Calculated properties

Q: What does PET-OMAD-S (machine-learned potential) give for trigonal CdTl$_2$Ca$_3$ (space group P-3m1)?
A: The polycrystalline shear wave velocity is 1.819 km/s and the Debye temperature from elastic constants is 199.2 K.

Task: estimate the PBEsol result for monoclinic ordered Ta$_{0.75}$Nb$_{0.25}$P (space group C2).
Answer: polycrystalline shear wave velocity 3.509 km/s and Debye temperature from elastic constants 465.7 K